Nb2WMo [F-43m], (1 1 0) slab, thickness t = 9.0 Å
functional: r²SCAN
surface energy: 2.7 J/m2

Np2Se5 [P42/nmc], (001) surface, 15.5 Å film
functional: MACE-MPA-0 (machine-learned potential)
surface energy: 0.4 J/m2

Rh5Pt2 [I4/mmm], (100) surface, 5.4 Å film
functional: PET-OMat-S (machine-learned potential)
remark: doubtful: the cells may differ in a second way, such as a distortion that only some of them made, so their differences needn't come from the stated change
surface energy: 2.1 J/m2

PaCl4 [I4_1/amd], (1 1 0) slab, thickness t = 8.8 Å
functional: SevenNet-0 (machine-learned potential)
surface energy: 0.1 J/m2

Ga4AlP3As2 [R3m], (11-20) surface, 7.8 Å film
functional: GGA-PBEsol
surface energy: 0.8 J/m2

BaPtAuBiSb [P2_1/m], (1 0 0) slab, thickness t = 9.8 Å
functional: DFT-LDA
remark: doubtful: it includes the strain energy of another functional's geometry
surface energy: 0.8 J/m2

Tl2MnCl2Br4 [I4/mmm], (1 0 1) slab, thickness t = 11.4 Å
functional: GGA-PBEsol
surface energy: 0.1 J/m2

SrSeO3 [P2_1/m], (1 0 0) slab, thickness t = 16.9 Å
functional: GGA-PBEsol
surface energy: 0.6 J/m2

IrRhAl4 [C2/m], (0 1 0) slab, thickness t = 3.6 Å
functional: optB88-vdW
remark: doubtful: it includes the strain energy of another functional's geometry
surface energy: 1.7 J/m2

TbCuSb2 [P4/nmm], (1 0 0) slab, thickness t = 4.3 Å
functional: PBEsol+SOC
surface energy: 0.8 J/m2

Sc4InSnC2 [P-6m2], (11-20) slab, thickness t = 8.3 Å
functional: GGA-PBEsol
surface energy: 1.6 J/m2

Ti3Ga [Pmmn], (100) surface, 4.6 Å film
functional: GGA-PBEsol
surface energy: 2.0 J/m2

ZrAg4 [Immm], (0 0 1) slab, thickness t = 7.3 Å
functional: r²SCAN+SOC
remark: doubtful: it includes the strain energy of another functional's geometry
surface energy: 0.9 J/m2

Pb2Cd2SnSe5 [R-3m], (11-20) slab, thickness t = 4.2 Å
functional: GGA-PBEsol
surface energy: 0.2 J/m2

Nb2CuSi2 [Immm], (1 0 0) slab, thickness t = 7.3 Å
functional: PET-OMAD-S (machine-learned potential)
surface energy: 2.5 J/m2

ScMnSi [P4/nmm], (1 0 0) slab, thickness t = 9.4 Å
functional: mBEEF
remark: doubtful: it includes the strain energy of another functional's geometry
surface energy: 1.9 J/m2